Calculated properties

RPBE on r2SCAN geometries run on cubic nickel disilicide (#225), substitutional titanium impurity at the silicon site (TiSi), rich limits set by the pure elements or spontaneous vacancies, ignoring other compounds (remark: not checked against measurements) finished: heat of solution of bulk titanium at the Ni-rich limit = -1.03 eV, heat of solution of bulk titanium at the Si-rich limit = -0.56 eV
DFT-r2SCAN run on hexagonal palladium silicide (#189), substitutional tantalum impurity at the palladium site (TaPd), the lowest of the inequivalent sites, rich limits set by the pure elements or spontaneous vacancies, ignoring other compounds (remark: not checked against measurements) finished: heat of solution of bulk tantalum at the Pd-rich limit = 1.15 eV, heat of solution of bulk tantalum at the Si-rich limit = 0.11 eV
RPBE on r2SCAN geometries run on cubic tungsten mononitride (#221), iron in an interstitial position (Feᵢ) (remark: not checked against measurements) finished: heat of solution of Fe from bulk iron = 0.77 eV
DFT-r2SCAN run on cubic silver (#225), N at a vacancy trap site, N next to 5 Ag, including the vacancy's formation, N taken from NH3 with release of H2 (remark: not checked against measurements; a site further from the vacancy may bind it more) finished: solution energy without ZPE correction = 4.89 eV, heat of solution with zero-point correction = 4.43 eV
r2SCAN+rVV10 on r2SCAN geometries run on interstitial Rh in a-SiOₓ with stoichiometry parameter x = 1.75, charge +2, Fermi level at mid-gap, mean over cells' lowest sites (remark: not checked against measurements; the glass is a bond-switching model) finished: insertion energy relative to bulk Rh = 5.84 eV, solution energy relative to an isolated Rh atom = 0.05 eV
optB86b-vdW on r2SCAN geometries run on TiC (Fm-3m), In on C's site (remark: not checked against measurements) finished: defect formation energy of dissolved In, carbon chemical potential from diamond, In from its bulk = 6.09 eV
r2SCAN+rVV10 on r2SCAN geometries run on single Sc impurity in OSG (SiCOH) with a CH3/Si ratio of 1, charge 0, mean over cells' lowest sites (remark: not checked against measurements; the glass is a bond-switching model) finished: insertion energy relative to bulk Sc = 1.21 eV, solution energy relative to an isolated Sc atom = -2.98 eV
DFT-r2SCAN run on hexagonal tantalum nitride (#189), substitutional aluminum impurity at the tantalum site (AlTa), the lowest of the inequivalent sites (remark: not checked against measurements; may not be converged with the cell's size) finished: solution energy of Al relative to bulk Al and bulk Ta = 1.43 eV
rev-vdW-DF2 on r2SCAN+rVV10 geometries run on amorphous TiSi2O6, one CO molecule, at one cell's lowest site, centred 3.12 Å from the nearest atom of the undisturbed glass, closest contact C to Ti 2.44 Å (remark: not checked against measurements; a learned potential made the glass) finished: dissolution energy (referenced to the free gas, negative if favorable) = -0.49 eV
RPBE on r2SCAN geometries run on orthorhombic titanium disilicide (#70), vanadium in an interstitial position (remark: not checked against measurements) finished: heat of solution of V from bulk vanadium = 2.51 eV
DFT-r2SCAN run on interstitial Pb in a-SiN:H with 20 at.% H, charge +1, Fermi level at mid-gap, mean over cells' lowest sites (remark: not checked against measurements; the glass is a bond-switching model; the guest binds to a flaw of the glass in some cells) finished: insertion energy relative to bulk Pb = 2.14 eV, solution energy relative to an isolated Pb atom = -0.67 eV
PBEsol on r2SCAN geometries run on an extra W atom in hydrogenated amorphous silicon carbonitride (SiCN:H) with 21% H, charge +1, Fermi level at mid-gap, mean over cells' lowest sites (remark: not checked against measurements; the glass is a bond-switching model; the guest binds to a flaw of the glass in some cells; the glass settled further in some cells) finished: insertion energy relative to bulk W = 1.90 eV, solution energy relative to an isolated W atom = -7.24 eV
r2SCAN+rVV10 run on vitreous Hf₂Si₂O₅N₂, one H2 molecule, at one cell's lowest site, centred 2.58 Å from the nearest atom of the undisturbed glass, closest contact H to O 2.39 Å (remark: not checked against measurements; a learned potential made the glass) finished: dissolution energy (referenced to the free gas, negative if favorable) = -0.01 eV, ZPE correction to E_sol = 0.09 eV
DFT-r2SCAN run on hexagonal hafnium diboride (#191), substitutional tin impurity at the boron site (SnB), rich limits set by the pure elements or spontaneous vacancies, ignoring other compounds (remark: not checked against measurements; may not be converged with the cell's size) finished: heat of solution of bulk tin at the Hf-rich limit = 6.52 eV, heat of solution of bulk tin at the B-rich limit = 8.12 eV
RPBE on r2SCAN geometries run on trigonal tantalum hemicarbide (#164), substitutional platinum impurity at the tantalum site (PtTa), rich limits set by the pure elements or spontaneous vacancies, ignoring other compounds (remark: not checked against measurements) finished: heat of solution of bulk platinum at the Ta-rich limit = 2.19 eV, heat of solution of bulk platinum at the C-rich limit = 1.20 eV
r2SCAN on r2SCAN+rVV10 geometries run on vitreous Nb₂O₅, one triplet O2 molecule, at one cell's lowest site, centred 2.68 Å from the nearest atom of the undisturbed glass, closest contact O to O 2.68 Å (remark: not checked against measurements; a learned potential made the glass; the search can miss sites where the gas takes an electron or reacts) finished: dissolution energy (referenced to the free gas, negative if favorable) = 0.19 eV
optB86b-vdW on r2SCAN geometries run on tetragonal tungsten disilicide (#139), substitutional rhenium impurity at the tungsten site (ReW) (remark: not checked against measurements; may not be converged with the cell's size) finished: solution energy of Re relative to bulk Re and bulk W = 0.12 eV
DFT-r2SCAN run on interstitial Ru in amorphous La₂Hf₂O₇, charge +2, Fermi level at mid-gap, mean over cells' lowest sites (remark: not checked against measurements; a learned potential made the glass; the glass settled further in some cells) finished: insertion energy relative to bulk Ru = 2.68 eV, solution energy relative to an isolated Ru atom = -3.60 eV
RPBE on rescaled r2SCAN geometries run on cubic aluminum (#225), S at a vacancy trap site, S next to 9 Al, including the vacancy's formation, S taken from H2S with release of H2 (remark: not checked against measurements) finished: solution energy without ZPE correction = 1.03 eV, impurity solution energy after r2SCAN zero-point correction = 0.93 eV
RPBE on r2SCAN geometries run on interstitial K in amorphous Ru₅₀Zr₅₀, relaxed from the largest voids, mean over sites (remark: not checked against measurements; a learned potential made the glass) finished: insertion energy relative to bulk K = 3.96 eV, solution energy at the saddle point of the lowest-barrier hop, relative to bulk K = 5.02 eV
rev-vdW-DF2 on r2SCAN+rVV10 geometries run on vitreous GeS₂, one Kr atom, at one cell's lowest site, centred 3.7 Å from the nearest atom of the undisturbed glass, closest contact Kr to S 3.71 Å (remark: not checked against measurements; a learned potential made the glass) finished: dissolution energy (referenced to the free gas, negative if favorable) = -0.34 eV
RPBE on rescaled r2SCAN geometries run on NbSi2 (P6222), O trapped at a vacancy of Si, O next to 1 Si, including the vacancy's formation, O taken from H2O with release of H2, removed Si referred to the pure element (remark: not checked against measurements) finished: solution energy without ZPE correction = 3.17 eV, impurity solution energy after r2SCAN zero-point correction = 2.95 eV
DD-PBE0 on r2SCAN geometries run on interstitial Ni in amorphous GeO₂, charge -1, Fermi level at mid-gap, mean over cells' lowest sites (remark: not checked against measurements; a learned potential made the glass; charge or spin leaves the guest in some cells; an electronic state is unsure) finished: solution energy relative to an isolated Ni atom = 0.46 eV
DFT-r2SCAN run on W (Pm-3n), interstitial P, most stable site, P next to 5 W, P taken from P2 gas (remark: not checked against measurements) finished: solution energy without ZPE correction = 3.01 eV, heat of solution with zero-point correction = 3.08 eV